Simulation summary

Calculations on a neutral Y vacancy defect (3-fold site) in Ga3Y10As3 in No. 189 (relative to the pure elements, supercell of 32 atoms) with r²SCAN yield a ΔEf of 2.40 eV.

Calculations on a neutral P interstitial in SrGeP2O8 in C2/c (48-atom cell, from the pure elements) with PBEsol yield a ΔEf of 4.09 eV.

Calculations on a neutral Cu-on-Al antisite in PtCu2Al in I-4m2 (32-atom cell, from the pure elements) with r2SCAN+SOC yield a ΔEf of 1.18 eV.

Calculations on neutral antisite In on the P sublattice (next to 1 P) in GaInP2 in No. 166 (relative to the pure elements, supercell of 32 atoms) with PET-OMat-S (machine-learned potential) yield a ΔEf of 1.58 eV.